DFT results

At the HSE06 on r2SCAN geometries level, an In atom (neighbours O at 2.06, 2.07, 2.10, 2.16 and 2.21 Å; nearest metal Ga at 2.99 Å; 2.66 Å from the defect) at an O vacancy (charge +1; the missing O was bonded to 2 In, 1 Ga and 1 Zn; nearest metals Zn at 1.7 Å, Ga at 1.9 Å, In at 2.3 Å, In at 2.7 Å and Zn at 3.8 Å) in low-density a-InGaZnO$_{4}$ (ρ = 5.53 g/cm³) (remark: not checked against measurements; a learned potential made the glass; this method's Ga and In couplings were 30 to 70% too small in two measured radicals; the isotropic part lacks core polarization; this form is never the stable one in HSE06) shows an isotropic ¹¹⁵In hyperfine coupling of -36.8 MHz, a principal ¹¹⁵In hyperfine value (smallest in size) of -27.8 MHz, a principal ¹¹⁵In hyperfine value (middle in size) of -40.9 MHz and a principal ¹¹⁵In hyperfine value (largest in size) of -41.8 MHz.
According to ωB97X-D3(BJ), gaseous WO2Me2 (name: dimethyldioxotungsten) has a Hirshfeld charge on the W atom of 0.81 e, a Hirshfeld charge on each O atom of -0.34 e and a Hirshfeld charge on each methyl ligand of -0.07 e.
At the r2SCAN ΔSCF on HSE06 geometries level, the mean line of the regular Si atoms inside the amorphous HfSiO4 in a stack of HfSiO$_{4}$/Si(001) interface (remark: one small model of the interface; the frozen core made Si's shifts 12% too large in test molecules; includes this model's interface dipole) shows a core-level Si 2p binding-energy shift (relative to the mean line inside the Si) of 3.46 eV.
At the HSE06 hybrid DFT level, the point defect B$_\text{C}$ in 3C-silicon carbide (3C polytype, charge 0, spin 1/2, about C1 symmetry, nucleus: Si with 3 C at 1.87 to 1.88 Å and 1 B at 2.02 Å, 2.02 Å from the atom with the most spin) (remark: the isotropic part lacks core polarization) shows a principal ²⁹Si hyperfine value (smallest in size) of -18.2 MHz, a principal ²⁹Si hyperfine value (middle in size) of -19.1 MHz and a principal ²⁹Si hyperfine value (largest in size) of -99.7 MHz.
According to a collision-limit estimate on r2SCAN-D4//PBE0-D3(BJ), the gas-phase reaction AlMe2(nPr) → AlMe2 + nPr (remark: not checked against measurements) has a log10 of an upper bound on the high-pressure rate constant in s⁻¹ (200 °C) of -13.5, a log10 of an upper bound on the high-pressure rate constant in s⁻¹ (300 °C) of -7.8 and a log10 of an upper bound on the high-pressure rate constant in s⁻¹ (400 °C) of -3.8.
According to scalar-relativistic r2SCAN, the isolated neutral Au–Au diatomic system (lowest electronic state found, head-on collision, vs. center-of-mass energy) (remark: not checked against measurements) has a distance of closest approach (at 1000 eV) of 0.792 Å and a distance of closest approach (at 3000 eV) of 0.596 Å.
At the HSE06 hybrid DFT level, a lateral Te divacancy within one Te sublayer of suspended monolayer GaTe (remark: such values missed their lab check) shows a transition level above valence band (-1/-2) of 1.96 eV, a transition level below conduction band (-1/-2) of 0.21 eV and a transition level relative to the vacuum level (-1/-2) of -3.77 eV.
At the scalar-relativistic r2SCAN level, a single gas-phase pair of neutral Co and Y atoms (lowest electronic state found, classical scattering, repulsive part of the potential, Y projectile on a stationary Co target, lab-frame energy) (remark: not checked against measurements) shows a nuclear stopping cross section (at 251 eV) of 429 eV Å², a nuclear stopping cross section (at 753 eV) of 840 eV Å², a nuclear stopping cross section (at 2509 eV) of 1620 eV Å² and a nuclear stopping cross section (at 7526 eV) of 2530 eV Å².
According to ωB97M-V//ωB97X-D3(BJ), the gas-phase dissociative ionization e⁻ + In(NHMe)3 → In(NHMe)2⁺ + NHMe + 2 e⁻ (remark: not checked against measurements) has a thermochemical threshold energy at 0 K of 9.12 eV.
At the HSE06 on r2SCAN+rVV10 geometries level, polar orthorhombic (Pca21) HfO$_{2}$ ((011) orientation, -1% biaxial strain, uniform P reversal, SA pathway (O across the cation planes) via Pbcm) shows a calculated band gap (at the transition state) of 5.95 eV.
According to r2SCAN meta-GGA, Pca2₁ HfO$_{2}$ with 6.25% Ca on cation sites, compensated by vacancies on 3.12% of O sites ((111) film, in-plane biaxial strain -2%, a single quasi-random Hf$_{30}$Ca$_{2}$O$_{62}$ configuration) (remark: not checked against measurements) has a mean static permittivity (at fixed strain) of 20.5, a static permittivity normal to the film (at fixed strain) of 22.7, a mean optical permittivity of 4.59, a static permittivity along the long axis a (at fixed strain) of 18.4, a static permittivity along b (at fixed strain) of 20.8 and a static permittivity along the polar axis c (at fixed strain) of 22.3.
At the transition-state theory on optB88-vdW//r2SCAN+rVV10 level, the reaction C3H9OSi* + H2O → C3H10OSi + OH* at a full inhibitor layer of (dimethylamino)trimethylsilane (bound by SiMe3(NMe2) + H* → SiC3H9* + C2H7N; 3.9 per nm²) on amorphous Ta$_{2}$O$_{5}$ with 4.7 OH per 100 Å² of surface (cell footprint 1.27 nm², gas pressure set to 10 Pa) (remark: r2SCAN+rVV10 missed its lab check on layers' densities and losses; one patch of a glass that a learned potential made; the loss may only thin the layer; the slab has a lower form) shows a log10 of the net rate per site in s⁻¹, ignoring competing reactions (150 °C) of -0.6, a log10 of the net rate per site in s⁻¹, ignoring competing reactions (250 °C) of 0.3, a log10 of the net rate per site in s⁻¹, ignoring competing reactions (350 °C) of 0.5 and a log10 of the net rate per site in s⁻¹, ignoring competing reactions (450 °C) of 0.7.
According to r2SCAN+rVV10//rev-vdW-DF2, the reaction HCOOH* → HCO* + OH* on Ru(0001) precovered with 1.3 PhEt per nm² (1.59 nm² cell, PhEt: ethylbenzene) (remark: the same calculation in rev-vdW-DF2 missed its lab check on clean surfaces' barriers; the clean surface's cell may differ in width) has an energy of the transition state less that on the clean surface, both relative to the gas of 0.03 eV.
At the HSE06 hybrid DFT level, the point defect Mg$_\text{Zr}$ in monoclinic HZO in #4 (alloy with ordered site occupancies) (remark: a further charge may be stable) shows a highest stable charge of 0.00 e and a lowest stable charge of -2 e.
At the CCSD(T)//ωB97X-D3(BJ) level, the gas-phase dissociative ionization e⁻ + MoO2MeCl → MoO2Me⁺ + Cl + 2 e⁻ (remark: not checked against measurements; some of this molecule's thresholds have a large triples correction) shows a thermochemical threshold energy at 0 K of 13.02 eV.
According to HSE06 + transition-state theory with a kT/h prefactor, O-vacancy defect near the interface of an amorphous HfO$_{2}$ film on amorphous Al$_{2}$O$_{3}$ (1.9 Å into the amorphous HfO2 from interface 1, total charge +1, reaction: H in the O vacancy → the vacancy + H on a nearby anion) (remark: one path at one site in one model; not checked against measurements) has a log10 of the zero-point-corrected forward rate per second (at 125 °C) of -27.6, a log10 of the zero-point-corrected forward rate per second (at 400 °C) of -10.8, a log10 of the zero-point-corrected reverse rate per second (at 125 °C) of 8.9 and a log10 of the zero-point-corrected reverse rate per second (at 400 °C) of 10.8.
At the PBEsol on rescaled r2SCAN geometries level, one chlorine atom captured by a single vacancy in cubic platinum in #225 (Cl coordinated by 9 Pt, vacancy formation energy included, Cl referenced to gas-phase Cl$_{2}$) (remark: not checked against measurements; run without spin, though r2SCAN would give the crystal moments) shows a solution energy (without zero-point energy) of 2.58 eV and a solution energy (with zero-point energy from r2SCAN) of 2.60 eV.
According to HSE06 hybrid DFT, the point defect V$_\text{Al}$ in theta-alumina (charge +1, spin 1, on the Al site with 4 O at a mean 1.77 Å, about C1 symmetry, nucleus: O with 3 Al at 1.76 to 1.84 Å, 7.72 Å from the atom with the most spin) (remark: the state is in doubt) has a principal ¹⁷O hyperfine value (smallest in size) of -0.98 MHz, a principal ¹⁷O hyperfine value (middle in size) of -1.02 MHz, a principal ¹⁷O hyperfine value (largest in size) of -6.93 MHz and a core-polarization part of the isotropic ¹⁷O hyperfine coupling of 1.36 MHz.
According to r2SCAN meta-GGA, a free-standing 1.16 nm thick (100) film of Ir in Fm-3m (6 atomic layers, with 6.7 H atoms/nm² adsorbed in an ordered layer on the top face, 300 K, current along [011]) (remark: not checked against measurements) has a ballistic conductance per width (Fermi level shifted by -0.2 eV) of 20.7 G₀/nm, a ballistic conductance per width (Fermi level shifted by -0.1 eV) of 19.6 G₀/nm, a ballistic conductance per width (Fermi level shifted by +0.1 eV) of 19.3 G₀/nm and a ballistic conductance per width (Fermi level shifted by +0.2 eV) of 19.3 G₀/nm.
According to PBE0-D3(BJ), the gas-phase reaction Ni(acac)2 + H2 → NiH(acac) + Hacac (acac: acetylacetonato) (remark: not checked against measurements; the saddle lies below the separated products; a ground state's spin is unsure; the products need a change of spin; oxidative addition wasn't searched) has an activation enthalpy at 298 K (one step, from separated reactants) of 117.5 kJ/mol and an activation entropy at 298 K and 1 bar (one step, from separated reactants) of -95 J/(mol K).
At the optB88-vdW//rev-vdW-DF2 level, the reaction NbH(Cp)* → Nb(Cp)* + H* on Si-terminated NbSi2(10-12) (remark: this method puts whole depositions too far uphill) shows a reaction energy (each species adsorbed separately) of -0.03 eV.
According to B2GP-PLYP-D3(BJ)//ωB97X-D3(BJ), gaseous Se(SiH3)2 (name: bis(silyl)selenium) (remark: not checked against measurements; the ion is at best metastable) has an adiabatic electron affinity of -0.07 eV and an anion vertical detachment energy of 1.78 eV.
According to RPBE-D3//r2SCAN+rVV10, GaMe3 adsorbed on bare rutile SnO2(110) (coverage 0.78 per nm², reacted: split into GaC2H6 (on O) and CH3 (on O), 1 Ga-C bond opened) (remark: not checked against measurements; electrons probably enter the slab's conduction band, so it's sensitive to the cell and method; depends on the slab's thickness; other products may be lower) has a reactive adsorption energy from the gas (negative if exothermic) of -3.02 eV.
According to r2SCAN+rVV10, polar orthorhombic (Pca21) ZrO2 with Y on 6.25% of the cation sites and compensating vacancies on 1.56% of the O sites, with the dopants filling adjacent cation planes in turn, normal to the polar phase's c axis (stress-free, Zr30Y2O63 cell) (remark: not checked against measurements) has a Hill bulk modulus of 213 GPa and a Hill shear modulus of 97 GPa.
According to B3LYP-D4/C-PCM, the second intermediate in the aqueous cleavage of the Si-O bond of Si(OH)3-OSiH3 (a cluster model of SiO2) by water (helped by NH4⁺) (3 further explicit waters, etchant at 1 mol/L, associative path; at this point: adduct) has a Si-O distance (bond to the leaving group) of 2.018 Å.
At the HSE06 on r2SCAN geometries level, a Zn atom (bonded to 5 O at 1.93 to 2.47 Å) in amorphous gallium zinc oxide with an atomic Ga:Zn ratio of 5:1 (pristine, quenched model 1) (remark: such values missed their lab check; a learned potential made the glass) shows a quadrupole coupling C_Q of ⁶⁷Zn of 17.1 MHz.
At the HSE06 (partly with r2SCAN force constants) + T-matrix and Boltzmann transport level, the point defect Pd$_\text{Al}$ in wurtzite aluminum nitride (1×10^20 uncharged defects per cm³, each with 3 unpaired electrons) (remark: the same calculation in r2SCAN missed its lab check; leaves out scattering by the defect's spin or reorientation) shows a mean phonon-defect scattering rate from the mass change alone (2 THz) of 1.4 ns⁻¹, a mean phonon-defect scattering rate from the mass change alone (3 THz) of 11 ns⁻¹, a mean phonon-defect scattering rate from the mass change alone (4 THz) of 88 ns⁻¹, a mean phonon-defect scattering rate from the mass change alone (6 THz) of 170 ns⁻¹, a mean phonon-defect scattering rate from the mass change alone (8 THz) of 60 ns⁻¹ and a mean phonon-defect scattering rate from the mass change alone (12 THz) of 67 ns⁻¹.
At the PBE0-D3(BJ)/SMD//B3LYP-D4 level, the water-only wet etch step on an oxidized Ge nitride surface (cluster Ge(OH)$_{3}$-NHGe(OH)$_{3}$, Ge-N bond hydrolyzed) (pure water, 3 explicit water molecules added, associative alternative to the lowest pathway identified) (remark: this method missed its lab check) shows a Gibbs energy barrier at 25 °C (largest rise from the reactants or any minimum reached first) of 49.3 kJ/mol.
At the rev-vdW-DF2//r2SCAN+rVV10 level, bis(cyclopentadienyl)cobalt adsorbed on a full inhibitor layer of acetylacetone (enol) (bound by Hacac → C5H7O2* + ½ H2; 2.7 per nm²) on clean (0001) surface of cobalt (simulation cell cross-section 1.47 nm²) (remark: not checked against measurements) shows a molecular adsorption energy (negative if bound) of -0.59 eV.
According to r2SCAN ΔSCF on r2SCAN+rVV10 geometries, a C atom (bonded to 3 H and N; one of 4 alike) of intact adsorbed SiMe2(NMe2)2 on distorted, bare (100) slab of cubic TaN (surface coverage 0.65 nm⁻²) (remark: its lab check passed, but had no case like this; the thin slab distorts; the surface is metastable, as it has a lower form; partly dissociated, with a bond stretched by over 18%; the slab is probably too thin, so it may be 0.4 eV off; the hole is probably overscreened in this small cell) has a core-level C 1s binding energy (from the Fermi level, calibrated to one measured line) of 286.32 eV.
According to r2SCAN meta-GGA, Al_Li–V_Li defect complex in cubic LiAl$_{3}$ in #221 (remark: this method missed its lab check on diffusion in compounds) has an effective formation energy (stoichiometric crystal at 300 °C) of 0.89 eV.
At the DFT-LDA level, wurtzite AlN with Ca on 25% of the cation sites and Zr on 25% of the cation sites (stress-free, one quasi-random Al24Ca12Zr12N48 cell) (remark: not checked against measurements) shows a lattice constant a of 3.413 Å and a lattice constant c of 5.028 Å.